Calculated properties

1. PtPdAl [Pnma], Zn substituting for Al, 1 in 8: GGA-PBEsol ΔE_sub 1.21 eV
2. CaZn₃Ga intermetallic [I4mm, tetragonal], substitutional Hg impurity at the Ga site, 1/5 substitution: GGA-PBEsol ΔE_sub 0.24 eV